amorphous In-Zn oxide (In:Zn = 1:3), O atom (of a hydroxyl; neighbours Zn at 2.03 Å (which has 5 O), Zn at 2.19 Å (3 O), Zn at 2.19 Å (5 O); H at 0.977 Å; 0.98 Å from the defect) at interstitial H (charge -1; as a hydroxyl; nearest metals Zn at 2.5 Å, Zn at 2.6 Å, Zn at 2.7 Å, Zn at 2.7 Å and Zn at 2.8 Å) by LAK ΔSCF on r²SCAN geometries (remark: a learned potential made the glass; it may ionize in a larger cell; metals trap two of the electrons, and in HSE06 such forms are almost never as stable as charge +1; includes a lasting rearrangement of the glass; without the cell's charged background, about 0.2 eV higher per unit of positive charge) → ΔBE(O 1s) relative to the O mean in the defect-free film 1.14 eV
amorphous In-Zn oxide (In:Zn = 2:1), O atom (of a hydroxyl; neighbours Zn at 1.96 Å (which has 4 O), Zn at 2.06 Å (4 O), In at 2.24 Å (5 O); H at 0.979 Å; 0.98 Å from the defect) at interstitial H (charge -1; as a hydroxyl; nearest metals Zn at 2.2 Å, In at 2.3 Å, In at 2.4 Å, In at 2.6 Å and Zn at 2.7 Å) by LAK ΔSCF on r²SCAN geometries (remark: a learned potential made the glass; it may ionize in a larger cell; metals trap two of the electrons, and in HSE06 such forms are almost never as stable as charge +1; includes a lasting rearrangement of the glass; without the cell's charged background, about 0.2 eV higher per unit of positive charge) → ΔBE(O 1s) relative to the O mean in the defect-free film 1.73 eV